Computed values

intermetallic CrCo$_3$ (space group Pm$\bar{3}$m) by rSCAN => cell volume per atom 10.1 Å³/atom